Simulation summary

cubic tricesium antimonide, -1.2% uniaxial strain along [110] by PBEsol → energy relative to the unstrained cell 0.260 meV/atom, uniaxial stress, positive in tension -0.143 GPa
NaSn2As2 in R-3m by PBE → density of states within about 0.2 eV of the Fermi level 0.313 states/eV per atom
Cd4HgZnS6 in Cm, at 2 GPa by LDA → electron effective mass 0.08 electron masses
Zn8S2Se3Te3 in Pm by PBEsol → hole mass (harmonic mean over directions) 0.199 m_e
fluorite-type copper dialuminide by PBEsol → density 4.147 g/cm³, mean distance to the nearest neighbour 2.482 Å, lattice constant a 5.731 Å, mean distance from the Cu site to its 8 nearest neighbours 2.482 Å; vs observed: CuAl2 (θ, tetragonal, I4/mcm): density = 4.34 g/cm³
TaMo3Se5Te3 in Pm by revTPSS (remark: doubtful: the average over energy may be far from the value at the Fermi level itself, and can even change the other way) → density of states within about 0.4 eV of the Fermi level 0.312 states/eV per atom
Ba2MnNiO6 in P4/mmm by PBE → lattice constant a 3.929 Å, lattice constant c 8.105 Å, density 6.428 g/cm³, mean distance to the nearest neighbour 2.107 Å
Cd3HgSe4 in Pm by PBE+D3(BJ) → volume 28.9 Å³ per atom